## intermetallic SrCu2Ga [No. 166]
GGA-PBEsol results
ratio of the highest to the lowest resistivity by direction: 6.63
phonon-limited resistivity at 300 K along the best direction: 9.80 μΩ cm
resistivity at 300 K of a square wire 8 nm wide: 16.5 μΩ cm
Drude lifetime of the electrons at 300 K: 10.6 fs
plasma energy in PBEsol: 5.82 eV
phonon-limited resistivity at 77 K by Ziman's formula: 2.80 μΩ cm

## magnesium silver antimonide [No. 216]
PBEsol with the coupling to phonons results
Sommerfeld coefficient γ: 1.36 mJ/(mol K²)

## ClFK [No. 139]
HSE06 results
electronic permittivity: 2.26
lowest optical vibration at Γ: 66 cm⁻¹
highest vibration at Γ, with the longitudinal shift: 496 cm⁻¹

## bismuth rhodium sulfide BiRhS [No. 198]
r²SCAN results
volume: 20 Å³/atom

## Cl5F3Sr4 [No. 6]
r²SCAN results
computed band gap: 6.1 eV

## YTiO2N [P63/mmc]
the Bethe-Salpeter equation (on r2SCAN's bands) results
binding energy of the lowest singlet exciton by the Bethe-Salpeter equation: 0.216 eV
height of the lowest singlet exciton above the lowest triplet: 9.2 meV

## F2I2Ir [No. 65]
optB86b-vdW results
volume: 20 Å³/atom

## titanium niobium telluride TiNb4Te4 [No. 87]
r²SCAN results
formation energy: -0.5 eV/atom